Calculated properties

Within rev-vdW-DF2, LiBiTe2 (I41/amd) is found to have a calculated band gap of 0.26 eV. Within GGA-PBE, Tl2VI4 (Pbam) is found to have a calculated band gap of 0.64 eV. Within HSE, K3Ca2Y3Se8 (Pm) is found to have a calculated band gap of 2.12 eV. Within HSE, trigonal Ag$_{3}$RbCs$_{2}$ (No. 164) is found to have a calculated band gap of 1.33 eV. hexagonal barium chloride (start: r²SCAN) was studied in GW (G0W0 from r2SCAN), where its calculated band gap equals 7.33 eV. cubic GaTi$_{3}$ (No. 221) was studied in r²SCAN, where its calculated band gap equals 0.00 eV. Within r²SCAN, cubic PbIrHfLi (No. 216) is found to have a calculated band gap of 1.10 eV. Within HSE, Na7LiGe2O8 (P1) is found to have a calculated band gap of 4.70 eV.